Calculated properties

1. rhombohedral antimony tritelluride, substitutional As impurity at the Te site (6-fold site), substitution level 1/21: PBE+D3(BJ) substitutional energy 0.63 eV
2. monostrontium ruthenate (space group Cmcm, no. 63), neutral H interstitial, 30-atom supercell, elemental reference states: MACE-MPA-0 (machine-learned potential) defect formation energy -0.32 eV
3. InGa₂PAs₂ (space group I4̄m2, no. 119), (100)-oriented surface, thickness t = 4.0 Å: DFT-PBEsol average nearest-neighbor distance ⟨dNN⟩ 2.387 Å, film thickness t from the outermost nuclear positions 4.074 Å, shortest interatomic contact 2.277 Å
4. ordered Hf₀.₅Ti₀.₅Si₂ (space group P2/c, no. 13), (001)-oriented surface, thickness t = 12.2 Å: SevenNet-0 (machine-learned potential) surface energy 1.29 J m-2
5. Al₆CuPt₂ (space group P3̄m1, no. 164): DFT-PBEsol mean density of states in a window of roughly ±0.4 eV centred on EF 0.333 states/eV per atom
6. ordered Hf₀.₅Ti₁.₅N (space group Amm2, no. 38), (010)-oriented surface, thickness t = 10.4 Å: DFT-PBEsol surface energy 2.42 J m-2
7. Hf3ZrO8 (space group Pmm2), In substituting for Hf (site 1 of 2), 1 in 6: revPBE total magnetic moment per cell 0.994 Bohr magnetons, largest local magnetic moment (spin contribution) 0.130 Bohr magnetons
8. WMoSeTe3 (space group P3m1), As substituting for Te (site 2 of 3), 1 in 12: DFT (LDA) (remark: doubtful: it includes the strain energy of another functional's geometry) substitutional energy 0.67 eV